Task: estimate the r2SCAN result for Si substituting for Ti at the (113) twin boundary in C54 TiSi2 (substituting for Ti 3.5 Å from the boundary plane, one antisite atom per 0.72 nm², with a the shortest axis and c the longest) (remark: not checked against measurements).
Answer: impurity segregation energy with respect to a substitutional lattice site in bulk TiSi2 (negative if bound) -0.68 eV